Relaxed structures from a DFT study of C substituting for Si at the coincidence interface of tetragonal MoSi2(110) with Si-terminated 3C-SiC(111)

They can include metastable forms and reference structures, such as a clean host or a free molecule. Learned potentials proposed many of the starting structures, and made any amorphous part.

A slab (C37Mo24Si83, net moment 2 μB), relaxed in r2SCAN with the first 30 atoms held:
144
Lattice="9.0347 0 0 4.4959 7.8367 0 0 0 34.61" pbc="T T F"
Si 11.976 5.209 14.015
Si 10.463 7.821 14.015
Si 9.02 0.008 14.079
Si 4.449 2.593 14.068
Si 10.499 2.619 14.06
Si 7.482 7.828 14.06
Si 7.46 2.6 14.18
Si 5.953 5.201 14.18
Si 8.967 5.21 14.155
C 2.943 1.721 14.632
C 11.991 6.961 14.568
C 5.921 1.676 14.744
C 4.386 4.327 14.744
C 7.457 4.336 14.736
C 10.523 4.35 14.737
C 8.995 6.988 14.737
C 9.022 1.736 14.808
C 5.981 6.987 14.808
Si 11.908 6.913 16.448
Si 2.877 1.683 16.521
Si 9.576 2.962 16.745
Si 7.32 6.857 16.745
Mo 5.128 0.347 16.794
Mo 0.604 0.366 16.828
Mo 2.838 4.3 16.794
Si 7.329 1.659 16.888
Si 5.136 2.991 16.867
Si 5.072 5.556 16.888
Si 9.637 5.598 16.912
Mo 7.377 4.289 16.978
C 4.464 4.346 5.687
Si 8.992 0.014 6.437
Si 7.496 2.594 6.439
Si 10.467 2.591 6.426
Si 8.972 5.228 6.433
Si 7.474 7.817 6.427
Si 10.46 7.821 6.441
Si 4.467 2.669 6.584
Si 3.009 5.182 6.591
Si 5.911 5.184 6.59
C 2.961 1.745 7.043
C 5.972 1.748 7.065
C 8.984 1.734 7.111
C 7.457 4.337 7.069
C 10.493 4.334 7.057
C 5.947 6.949 7.063
C 11.994 6.948 7.061
C 8.966 6.954 7.1
C 4.461 4.343 7.394
Si 2.959 1.735 8.992
Si 5.973 1.739 9.017
Si 8.983 1.735 9.005
Si 7.464 4.341 9.019
Si 10.479 4.338 9.007
Si 5.956 6.953 9.012
Si 8.963 6.953 9.004
Si 11.984 6.954 9.011
Si 4.462 4.343 9.198
C 1.46 0.862 9.612
C 4.461 0.864 9.613
C 7.48 0.861 9.621
C 8.971 3.475 9.637
C 7.459 6.078 9.643
C 10.472 6.08 9.614
C 2.934 3.456 9.666
C 5.987 3.464 9.702
C 4.456 6.108 9.681
Si 1.461 0.862 11.532
Si 4.463 0.86 11.526
Si 7.482 0.861 11.547
Si 10.467 6.078 11.529
Si 2.939 3.463 11.557
Si 5.981 3.468 11.611
Si 8.961 3.475 11.572
Si 4.455 6.102 11.578
Si 7.457 6.07 11.573
C 11.977 5.211 12.127
C 10.465 7.823 12.117
C 9.001 0.007 12.17
C 4.457 2.597 12.166
C 7.476 2.579 12.229
C 10.467 2.6 12.165
C 5.944 5.219 12.229
C 8.975 5.215 12.202
C 7.457 7.816 12.154
Si 1.71 1.007 19
Si 10.773 3.624 19.029
Si 8.491 7.564 19.029
Si 13.02 7.557 19.004
Si 6.228 0.985 19.066
Mo 3.975 2.319 19.071
Mo 8.5 2.321 19.099
Si 6.24 3.63 19.121
Si 3.939 4.936 19.066
Si 8.491 4.934 19.118
Mo 6.229 6.241 19.099
Mo 10.751 6.243 19.098
Mo 0.599 0.363 21.332
Mo 5.113 0.365 21.336
Si 2.86 1.672 21.314
Si 7.384 1.673 21.326
Si 5.087 2.962 21.328
Si 9.62 2.967 21.329
Mo 2.848 4.277 21.336
Si 5.112 5.596 21.326
Si 9.638 5.598 21.319
Si 7.347 6.891 21.329
Si 11.871 6.891 21.33
Mo 7.363 4.28 21.356
Si 1.719 1.011 23.581
Si 6.238 1.013 23.586
Mo 3.974 2.317 23.6
Mo 8.497 2.328 23.587
Si 6.24 3.63 23.602
Si 10.756 3.627 23.6
Si 3.97 4.93 23.586
Si 8.486 4.931 23.598
Mo 6.234 6.235 23.587
Mo 10.745 6.239 23.578
Si 8.485 7.548 23.6
Si 13.017 7.555 23.607
Mo 0.576 0.349 25.793
Mo 5.124 0.359 25.824
Mo 2.848 4.289 25.824
Mo 7.363 4.28 25.837
Si 11.87 6.89 25.844
Si 2.849 1.666 25.914
Si 7.389 1.681 25.88
Si 9.633 2.938 25.907
Si 5.082 2.959 25.882
Si 5.122 5.596 25.88
Si 9.625 5.59 25.852
Si 7.329 6.917 25.907
Mo 3.97 2.315 28.044
Mo 10.768 6.252 27.981
Si 13.021 7.557 28.041
Si 6.232 0.984 28.084
Mo 8.498 2.349 28.055
Si 6.244 3.632 28.069
Si 10.769 3.685 28.12
Si 3.942 4.939 28.084
Si 8.52 4.95 28.081
Mo 6.253 6.224 28.055
Si 8.542 7.53 28.12

A slab (C37Mo24Si83, net moment 3.9 μB), relaxed in r2SCAN with the first 30 atoms held:
144
Lattice="9.0347 0 0 4.4959 7.8367 0 0 0 34.61" pbc="T T F"
Si 11.976 5.209 14.015
Si 10.463 7.821 14.015
Si 9.02 0.008 14.079
Si 4.449 2.593 14.068
Si 10.499 2.619 14.06
Si 7.482 7.828 14.06
Si 7.46 2.6 14.18
Si 5.953 5.201 14.18
Si 8.967 5.21 14.155
C 2.943 1.721 14.632
C 11.991 6.961 14.568
C 5.921 1.676 14.744
C 4.386 4.327 14.744
C 7.457 4.336 14.736
C 10.523 4.35 14.737
C 8.995 6.988 14.737
C 9.022 1.736 14.808
C 5.981 6.987 14.808
Si 11.908 6.913 16.448
Si 2.877 1.683 16.521
Si 9.576 2.962 16.745
Si 7.32 6.857 16.745
Mo 5.128 0.347 16.794
Mo 0.604 0.366 16.828
Mo 2.838 4.3 16.794
Si 7.329 1.659 16.888
Si 5.136 2.991 16.867
Si 5.072 5.556 16.888
Si 9.637 5.598 16.912
Mo 7.377 4.289 16.978
C 4.463 4.345 5.688
Si 8.991 0.013 6.435
Si 7.495 2.592 6.44
Si 10.467 2.59 6.427
Si 8.973 5.228 6.436
Si 7.474 7.817 6.428
Si 10.46 7.821 6.442
Si 4.467 2.668 6.585
Si 3.009 5.181 6.592
Si 5.911 5.184 6.59
C 2.96 1.744 7.045
C 5.972 1.747 7.066
C 8.983 1.733 7.111
C 7.458 4.335 7.067
C 10.493 4.333 7.056
C 5.947 6.948 7.063
C 11.994 6.948 7.061
C 8.966 6.954 7.099
C 4.461 4.343 7.395
Si 2.958 1.734 8.993
Si 5.973 1.737 9.017
Si 8.983 1.734 9.005
Si 7.465 4.339 9.019
Si 10.479 4.336 9.008
Si 5.956 6.952 9.012
Si 8.962 6.952 9.004
Si 11.984 6.953 9.011
Si 4.462 4.342 9.198
C 1.46 0.86 9.612
C 4.461 0.862 9.613
C 7.48 0.86 9.622
C 8.971 3.473 9.636
C 7.459 6.077 9.642
C 10.472 6.078 9.614
C 2.933 3.455 9.666
C 5.987 3.462 9.702
C 4.455 6.106 9.681
Si 1.461 0.862 11.532
Si 4.463 0.859 11.526
Si 7.482 0.86 11.547
Si 10.467 6.078 11.529
Si 2.939 3.462 11.557
Si 5.981 3.467 11.611
Si 8.961 3.475 11.572
Si 4.455 6.101 11.578
Si 7.457 6.069 11.573
C 11.977 5.21 12.127
C 10.465 7.822 12.117
C 9.001 0.007 12.17
C 4.457 2.596 12.166
C 7.476 2.578 12.229
C 10.467 2.599 12.165
C 5.944 5.218 12.229
C 8.975 5.215 12.202
C 7.457 7.816 12.154
Si 1.711 1.008 19
Si 10.774 3.626 19.029
Si 8.492 7.566 19.029
Si 13.022 7.558 19.005
Si 6.229 0.986 19.066
Mo 3.977 2.32 19.071
Mo 8.501 2.323 19.099
Si 6.241 3.631 19.121
Si 3.94 4.937 19.066
Si 8.492 4.935 19.118
Mo 6.23 6.243 19.099
Mo 10.752 6.244 19.098
Mo 0.601 0.366 21.332
Mo 5.115 0.368 21.336
Si 2.862 1.675 21.314
Si 7.386 1.675 21.326
Si 5.089 2.964 21.328
Si 9.621 2.97 21.328
Mo 2.849 4.279 21.336
Si 5.114 5.599 21.326
Si 9.64 5.601 21.319
Si 7.349 6.893 21.329
Si 11.873 6.894 21.33
Mo 7.365 4.283 21.356
Si 1.721 1.014 23.581
Si 6.241 1.017 23.586
Mo 3.977 2.321 23.599
Mo 8.499 2.332 23.587
Si 6.242 3.633 23.602
Si 10.759 3.63 23.6
Si 3.972 4.933 23.586
Si 8.489 4.934 23.598
Mo 6.237 6.238 23.587
Mo 10.747 6.242 23.578
Si 8.488 7.552 23.6
Si 13.02 7.558 23.607
Mo 0.579 0.353 25.793
Mo 5.127 0.363 25.823
Mo 2.85 4.293 25.823
Mo 7.365 4.284 25.837
Si 11.873 6.894 25.844
Si 2.852 1.669 25.914
Si 7.392 1.685 25.88
Si 9.636 2.942 25.907
Si 5.085 2.963 25.882
Si 5.125 5.6 25.88
Si 9.627 5.594 25.852
Si 7.332 6.921 25.907
Mo 3.971 2.318 28.043
Mo 10.771 6.256 27.981
Si 13.024 7.561 28.041
Si 6.234 0.988 28.084
Mo 8.501 2.354 28.055
Si 6.247 3.636 28.068
Si 10.771 3.69 28.12
Si 3.944 4.943 28.084
Si 8.522 4.954 28.082
Mo 6.256 6.229 28.055
Si 8.545 7.533 28.12
